HSE06+D3(BJ) predicts that C10H6F6N2O2 [P-1] (at 2 GPa) has a mean electron effective mass of 1.91 m_e.
DFT (PBEsol) predicts that Mn3 Pt7 [C2/m] (uniaxial strain ε = -1% along [010]) has a net magnetic moment of 1.21 μB/atom.